Simulation summary

- CoCuGaAs (space group Pmn2$_{1}$): DFT (PBE) (remark: without LO-TO splitting) maximum zone-center phonon frequency (no LO-TO splitting) 265 1/cm
- ordered In$_{0.4}$Ga$_{0.4}$Al$_{0.2}$As (space group Imm2): PET-OMAD-S (machine-learned potential) (remark: without LO-TO splitting) maximum zone-center phonon frequency (no LO-TO splitting) 356 1/cm
- ordered Zr$_{0.5}$Ti$_{0.5}$PtSi (space group Pmn2$_{1}$): PET-MAD-S 1.6+D3(BJ) (machine-learned potential) (remark: without LO-TO splitting) maximum zone-center phonon frequency (no LO-TO splitting) 418 1/cm
- SnSb$_{2}$Se$_{2}$Te$_{2}$ (space group R3m): PBE+D3(BJ) (remark: without LO-TO splitting) maximum zone-center phonon frequency (no LO-TO splitting) 178 1/cm
- ordered ZnS$_{0.6}$Se$_{0.2}$Te$_{0.2}$ (space group Imm2): Stillinger-Weber (force field) (remark: without LO-TO splitting) maximum zone-center phonon frequency (no LO-TO splitting) 452 1/cm
- Mo$_{3}$CrN$_{4}$ (space group P$\bar{3}$m1): DFT (PBE) (remark: doubtful; without LO-TO splitting) maximum zone-center phonon frequency (no LO-TO splitting) 596 1/cm
- Be$_{2}$YTaSi$_{2}$ (space group P$\bar{3}$m1): PET-OMat-S (machine-learned potential) (remark: without LO-TO splitting) maximum zone-center phonon frequency (no LO-TO splitting) 648 1/cm
- TiNiCuZn (space group P4mm): DFT (PBE) (remark: without LO-TO splitting) maximum zone-center phonon frequency (no LO-TO splitting) 257 1/cm
- HfTaSi (space group Ima2): SevenNet-l3i5 (machine-learned potential) (remark: without LO-TO splitting) maximum zone-center phonon frequency (no LO-TO splitting) 348 1/cm
- ordered Mg$_{0.5}$Cd$_{0.5}$Cl$_{2}$ (space group C2/m): PBE+D3(BJ) (remark: without LO-TO splitting) maximum zone-center phonon frequency (no LO-TO splitting) 297 1/cm
- Ta5NbN6 (space group P-62m): MACE-MPA-0 (machine-learned potential) (remark: without LO-TO splitting) maximum zone-center phonon frequency (no LO-TO splitting) 502 1/cm
- Ni$_{2}$GaBi (space group Pmc2$_{1}$): SevenNet-l3i5 (machine-learned potential) (remark: without LO-TO splitting) maximum zone-center phonon frequency (no LO-TO splitting) 256 1/cm
- PdNiTe$_{4}$ (space group C2/m): SevenNet-l3i5 (machine-learned potential) (remark: without LO-TO splitting) maximum zone-center phonon frequency (no LO-TO splitting) 198 1/cm
- Ti$_{4}$NbRu$_{5}$ (space group P4/m): DFT (PBEsol) (remark: without LO-TO splitting) maximum zone-center phonon frequency (no LO-TO splitting) 317 1/cm
- RuRh$_{2}$Co$_{2}$ (space group I4/mmm): PET-OMat-S (machine-learned potential) (remark: without LO-TO splitting) maximum zone-center phonon frequency (no LO-TO splitting) 248 1/cm
- Pb$_{4}$SnSeTe$_{4}$ (space group R3m): PET-OMAD-S (machine-learned potential) (remark: without LO-TO splitting) maximum zone-center phonon frequency (no LO-TO splitting) 137 1/cm